Calculated properties

Task: estimate the r2SCAN result for an O atom (bonded to 3 In; to 3 In and 1 Zn without the defect; 2.19 Å from the defect) at an O vacancy (charge +2; the missing O was bonded to 2 In, 1 Ga and 1 Zn; nearest metals In at 2.0 Å, Zn at 2.1 Å, Ga at 2.3 Å, In at 2.8 Å and In at 2.8 Å) in amorphous InGaZnO4 (cooled at 3 K/ps) (remark: such values missed their lab check; a learned potential made the glass; includes a lasting rearrangement of the glass).
Answer: C_Q(¹⁷O) 5.24 MHz and asymmetry parameter η of the electric field gradient tensor 0.23